DFT results

rev-vdW-DF2 predicts that BaSnO2 (Pma2) has an effective mass of electrons of 0.41 m_e.